Calculated properties

According to PBEsol, O3Sr2Y [P-3m1] (P-3m1 order with 17% unlike pairs) has a mean atomic volume of 15.5 Å3/atom.

At the LDA level, In2S3Sb2Te3 [P2/m] (+3.6% shear strain between [100] and [010]) shows a N(E) within ~0.2 eV of EF of 0.240 states/eV per atom.

At the optPBE-vdW level, Ag2CoSn4 [C2/m] (on the lattice of PdAg2Sn4) shows a N(E) within ~0.2 eV of EF of 0.470 states/eV per atom.

According to PET-OMat-S (machine-learned potential), ordered In0.875Al0.125Sb [Amm2] has a bulk modulus of 42 GPa.